MS2 predicts that the Cs<sub>Ba</sub> defect in BaBiHK<sub>2</sub> in P2/m (1 in 6) (remark: doubtful: it includes the strain energy of another functional's geometry) has an energy of substitution of 1.12 eV.